At the HSE06 level, the (111) facet of alpha-Ca(BH4)2 (Fddd) (terminated by half a layer of H, with H beneath, from the bulk band edges) shows an E_vac − E_VBM of 8.38 eV. At the r2SCAN level, the (110) facet of Ca5Pd2In (I4/mcm) (terminated by half a layer of Ca4Pd2, with Pd beneath) shows a work function Φ of 2.59 eV. According to HSE06, the P(Si)–V(Si) complex in β-Si3N4 (remark: the host may rearrange around P_Si–v_Si(+1); P_Si–v_Si can rearrange into a lower defect; shallow levels aren't counted) has a maximum stable charge of 1 e. At the r2SCAN level, O on N's site next to Y on Al's site in wurtzite AlN (P63mc) shows a transition level ε(+1/−1) measured from the VBM of 4.49 eV. At the r2SCAN level, the (10-11) facet of Zr5Al4 (P6_3/mcm) (terminated by half a layer of ZrAl, with Zr beneath) shows a half the trace of the surface stress tensor (tensile positive) of 1.6 N/m. At the r2SCAN level, the Zn(Ga)–V(Sb) complex in zincblende GaSb (remark: the host may rearrange around Zn_Ga–v_Sb(-2)) shows a metastable transition level ε(−1/−2) measured from the VBM of 0.26 eV. At the HSE06 level, the (100) facet of Cs3(HSeO4)(SeO4) (P2_1/m) (terminated by 2 Cs, with 2 O beneath, from the bulk band edges) shows an E_vac − E_CBM of 0.98 eV. At the r2SCAN with HSE06 band edges level, interstitial H in SrVO2(SeO3)F (Pbca) (remark: further charges may be stable) shows an unpaired electron count at charge +1 of 0.00 and an unpaired electron count at charge 0 of 1. According to r2SCAN, the (100) facet of MnCoSb (Fm-3m) (terminated by 4 Co, with Sb beneath and, on the other side, Mn4Sb4-terminated, with 4 Co beneath) has an average surface energy of 1.33 J/m² and an azimuthally averaged mean surface stress (tensile > 0) of 0.8 N/m. According to HSE06, P on S's site in Y4N2S3 (Pnnm) (site 4g at 0.3 0.8 0) (remark: further charges may be stable) has a transition level ε(+3/−1) measured from the VBM of 1.03 eV and a transition level ε(+3/−1) measured down from the CBM of 1.10 eV. According to r2SCAN, the (110) facet of ordered PbZr0.25Ti0.75O3 (I4mm) (terminated by half a layer of O, with Pb2ZrTiO2 beneath, from the bulk band edges) has an E_vac − E_VBM of 5.43 eV. According to r2SCAN+rVV10, the (110) surface of Sr2SnS4 (Ama2) (ending in S over 3 S) has a calculated surface band gap of 2.90 eV. At the r2SCAN with HSE06 band edges level, a V(O) center in Mg3(BO3)2 (Pnnm) (Wyckoff site 8h, x = 0.2, y = 0.7, z = 0.36) shows an emission FWHM at 300 K for electron capture in charge state +1 of 0.99 eV. According to r2SCAN with HSE06 band edges, a H(i) center in diamond-cubic Ge (Fd-3m) has a transition level ε(+1/−1) measured from the VBM of 0.40 eV and a transition level ε(+1/−1) measured down from the CBM of 0.37 eV. According to r2SCAN+rVV10, LiPu3Br8 (R-3m) has a Fermi-level DOS including spin-orbit effects of 0.59 per eV per atom. At the r2SCAN with HSE06 band edges level, a C(N) center in YSc2N3 (P-3m1) (1b site (0, 0, 0.5), under growth conditions most favorable to the defect) shows a ΔHf (EF = E_VBM + Eg/2) of 1.05 eV.